Simulation summary

Si (space group Fd-3m), interstitial Mo at the perfect 60° dislocation, Burgers vector 1/2⟨110⟩, line along ⟨110⟩, glide plane (111), core structure: glide set, with a 5/7 ring and its core atoms paired along the line, one defect per 15.4 Å of line; DFT (r2SCAN) (remark: this method missed its lab check); E<sub>b</sub> to the dislocation (E<sub>b</sub> > 0 attractive), E<sub>F</sub> − E<sub>VBM</sub> = 0.21 eV: 0.39 eV; E<sub>b</sub> to the dislocation (E<sub>b</sub> > 0 attractive), E<sub>F</sub> − E<sub>VBM</sub> = 0.34 eV: 0.39 eV
gallium arsenide (GaAs) (space group F-43m), substitutional Se on the As site at the As-core 30° Shockley partial, Burgers vector 1/6⟨112⟩, line along ⟨110⟩, glide plane (111), core structure: glide set, with its core atoms paired along the line, one defect per 16.0 Å of line; HSE06 on r2SCAN geometries (remark: the same calculation in r2SCAN missed its lab check in Si; includes the potential of a charged line, which depends on the cell); E<sub>b</sub> to the dislocation (E<sub>b</sub> > 0 attractive), E<sub>F</sub> − E<sub>VBM</sub> = 0.12 eV: -0.03 eV; E<sub>b</sub> to the dislocation (E<sub>b</sub> > 0 attractive), E<sub>F</sub> − E<sub>VBM</sub> = 0.93 eV: 1.08 eV
silicon carbide (SiC) (space group P6<sub>3</sub>mc), C substituting for Si at an a-type threading edge dislocation (TED), 4H polytype, Burgers vector 1/3⟨11-20⟩, line along [0001], glide plane (1-100), lowest core structure found, one defect per 10.1 Å of line; HSE06 on r2SCAN geometries (remark: the same calculation in r2SCAN missed its lab check in Si; the core shifts or is rebuilt, so it depends on the defects' spacing; may not be converged with the cell's size; a better reconstructed core would probably bind less); E<sub>b</sub> to the dislocation (E<sub>b</sub> > 0 attractive), E<sub>F</sub> − E<sub>VBM</sub> = 0.97 eV: 4.18 eV; E<sub>b</sub> to the dislocation (E<sub>b</sub> > 0 attractive), E<sub>F</sub> − E<sub>VBM</sub> = 1.89 eV: 4.18 eV
tantalum (Ta) (space group Im-3m), sulfur replacing tantalum at the pure edge (1/2)⟨111⟩ dislocation, Burgers vector 1/2⟨111⟩, line along ⟨112⟩, glide plane (110), one defect per 8.0 Å of line; r2SCAN on PBEsol geometries (remark: this method missed its lab check); segregation energy to the dislocation, sign chosen so that positive means attraction: 1.62 eV
gallium antimonide (GaSb) (space group F-43m), P_Sb at the Ga core of the 90° Shockley partial dislocation, Burgers vector 1/6⟨112⟩, line along ⟨110⟩, glide plane (111), core structure: glide set, with the double-period reconstruction, one defect per 17.3 Å of line; HSE06 on r2SCAN geometries (remark: the same calculation in r2SCAN missed its lab check in Si; an electronic state is unsure); dislocation binding energy of the defect with charge 0, positive if attractive: 0.27 eV
GaN (space group P63mc), Co on Ga's site at the threading edge (a-type) dislocation, Burgers vector 1/3⟨11-20⟩, line along [0001], glide plane (1-100), core structure: 5/7 ring, one defect per 10.4 Å of line; DFT (r2SCAN) (remark: this method missed its lab check in Si; an electronic state is unsure); E<sub>b</sub> to the dislocation (E<sub>b</sub> > 0 attractive), E<sub>F</sub> − E<sub>VBM</sub> = 1.14 eV: 1.84 eV; E<sub>b</sub> to the dislocation (E<sub>b</sub> > 0 attractive), E<sub>F</sub> − E<sub>VBM</sub> = 1.99 eV: 0.97 eV
Ge (space group Fd-3m), Ag on Ge's site at the Lomer edge dislocation, Burgers vector 1/2⟨110⟩, line along ⟨110⟩, glide plane (001), core structure: 5/7 ring, one defect per 16.1 Å of line; HSE06 on r2SCAN geometries (remark: the same calculation in r2SCAN missed its lab check in Si; may be much too strong, as the cell's other dislocations add to the shear; an electronic state is unsure; the crystal between the cell's cores is strongly sheared); binding energy to the dislocation, positive if they attract, Fermi level 12% of the way up the gap, charge -1 at the core and +1 in the bulk: 1.11 eV; dislocation binding energy of the defect with charge -1, positive if attractive: 1.23 eV
gallium phosphide (GaP) (space group F-43m), Zn_Ga at the P core of the 30° Shockley partial dislocation, Burgers vector 1/6⟨112⟩, line along ⟨110⟩, glide plane (111), core structure: glide set, with its core atoms paired along the line, one defect per 15.4 Å of line; DFT (r2SCAN) (remark: this method missed its lab check in Si; includes the potential of a charged line, which depends on the cell); dislocation binding energy of the defect with charge -1, positive if attractive: 0.41 eV
ZnS (space group F-43m), O on S's site at the S core of the 30° Shockley partial, Burgers vector 1/6⟨112⟩, line along ⟨110⟩, glide plane (111), core structure: glide set, unreconstructed, one defect per 15.2 Å of line; DFT (r2SCAN) (remark: this method missed its lab check in Si); dislocation binding energy of the defect with charge 0, positive if attractive: 0.73 eV
C (space group Fd-3m), S on C's site at the 30° Shockley partial, Burgers vector 1/6⟨112⟩, line along ⟨110⟩, glide plane (111), core structure: glide set, with its core atoms paired along the line, one defect per 10.1 Å of line; DFT (r2SCAN) (remark: this method missed its lab check in Si); E<sub>b</sub> to the dislocation (E<sub>b</sub> > 0 attractive), E<sub>F</sub> − E<sub>VBM</sub> = 0.07 eV: 1.25 eV; E<sub>b</sub> to the dislocation (E<sub>b</sub> > 0 attractive), E<sub>F</sub> − E<sub>VBM</sub> = 4.16 eV: 5.05 eV
gold (Au) (space group Fm-3m), Cu solute substituting for Au at the 60° dislocation with Burgers vector 1/2⟨110⟩, Burgers vector 1/2⟨110⟩, line along ⟨110⟩, glide plane (111), one defect per 8.7 Å of line; r2SCAN on PBEsol geometries (remark: this method missed its lab check in other metals); segregation energy to the dislocation, sign chosen so that positive means attraction: 0.08 eV
cadmium telluride (CdTe) (space group F-43m), interstitial Ag at the perfect screw dislocation, Burgers vector 1/2⟨110⟩, line along ⟨110⟩, core structure: shuffle set, in the middle of a six-membered ring, one defect per 18.5 Å of line; dielectric-dependent r2SCAN hybrid on r2SCAN geometries (remark: the same calculation in r2SCAN missed its lab check in Si; the core shifts or is rebuilt, so it depends on the defects' spacing); dislocation binding energy of the defect with charge +1, positive if attractive: 0.62 eV
aluminum arsenide (AlAs) (space group F-43m), aluminum vacancy in the core of the 90° Al-core Shockley partial, Burgers vector 1/6⟨112⟩, line along ⟨110⟩, glide plane (111), core structure: glide set, with the double-period reconstruction, one defect per 16.1 Å of line; DFT (r2SCAN) (remark: this method missed its lab check in Si; includes the potential of a charged line, which depends on the cell); defect–dislocation binding energy at midgap E<sub>F</sub>, q = +1 at the core and q = -2 in the bulk, positive for attraction: 3.27 eV; dislocation binding energy of the defect with charge +1, positive if attractive: 4.23 eV; dislocation binding energy of the defect with charge -1, positive if attractive: 2.20 eV
tungsten (W) (space group Im-3m), Ta_W at a ⟨100⟩-type edge dislocation, Burgers vector ⟨100⟩, line along ⟨011⟩, glide plane (011), one defect per 8.9 Å of line; RPBE on PBEsol geometries (remark: the same calculation in r2SCAN missed its lab check); segregation energy to the dislocation, sign chosen so that positive means attraction: 0.32 eV
aluminum antimonide (AlSb) (space group F-43m), substitutional Te on the Sb site at the Sb-core 30° Shockley partial, Burgers vector 1/6⟨112⟩, line along ⟨110⟩, glide plane (111), core structure: glide set, with its core atoms paired along the line, one defect per 17.5 Å of line; HSE06 on r2SCAN geometries (remark: the same calculation in r2SCAN missed its lab check in Si; the core shifts or is rebuilt, so it depends on the defects' spacing; includes the potential of a charged line, which depends on the cell); defect–dislocation binding energy at midgap E<sub>F</sub>, q = -1 at the core and q = +1 in the bulk, positive for attraction: 0.84 eV; dislocation binding energy of the defect with charge +1, positive if attractive: -0.04 eV
AlN (space group P63mc), V on Al's site at the threading edge (a-type) dislocation, Burgers vector 1/3⟨11-20⟩, line along [0001], glide plane (1-100), core structure: 4 ring, one defect per 10.0 Å of line; dielectric-dependent r2SCAN hybrid on r2SCAN geometries (remark: the same calculation in r2SCAN missed its lab check in Si; the clean core has a lower form, which was corrected for); dislocation binding energy of the defect with charge 0, positive if attractive: 1.53 eV
copper (Cu) (space group Fm-3m), Nb solute substituting for Cu at the 60° dislocation with Burgers vector 1/2⟨110⟩, Burgers vector 1/2⟨110⟩, line along ⟨110⟩, glide plane (111), one defect per 7.6 Å of line; RPBE on PBEsol geometries (remark: the same calculation in r2SCAN missed its lab check); segregation energy to the dislocation, sign chosen so that positive means attraction: 0.22 eV
zinc selenide (ZnSe) (space group F-43m), N_Se at the Zn core of the 30° Shockley partial dislocation, Burgers vector 1/6⟨112⟩, line along ⟨110⟩, glide plane (111), core structure: glide set, unreconstructed, one defect per 16.0 Å of line; DFT (r2SCAN) (remark: this method missed its lab check in Si; includes the potential of a charged line, which depends on the cell); dislocation binding energy of the defect with charge -1, positive if attractive: 0.83 eV
InP (space group F-43m), Cd on In's site at the P core of the 30° Shockley partial, Burgers vector 1/6⟨112⟩, line along ⟨110⟩, glide plane (111), core structure: glide set, with its core atoms paired along the line, one defect per 16.7 Å of line; DFT (r2SCAN) (remark: this method missed its lab check in Si; includes the potential of a charged line, which depends on the cell); E<sub>b</sub> to the dislocation (E<sub>b</sub> > 0 attractive), E<sub>F</sub> − E<sub>VBM</sub> = 0.49 eV: 0.38 eV; E<sub>b</sub> to the dislocation (E<sub>b</sub> > 0 attractive), E<sub>F</sub> − E<sub>VBM</sub> = 0.99 eV: 0.38 eV
BAs (space group F-43m), Cd on B's site at the As core of the 30° Shockley partial, Burgers vector 1/6⟨112⟩, line along ⟨110⟩, glide plane (111), core structure: glide set, with its core atoms paired along the line, one defect per 13.5 Å of line; DFT (r2SCAN) (remark: this method missed its lab check in Si; includes the potential of a charged line, which depends on the cell); E<sub>b</sub> to the dislocation (E<sub>b</sub> > 0 attractive), E<sub>F</sub> − E<sub>VBM</sub> = 0.11 eV: 1.65 eV; E<sub>b</sub> to the dislocation (E<sub>b</sub> > 0 attractive), E<sub>F</sub> − E<sub>VBM</sub> = 0.7 eV: 1.62 eV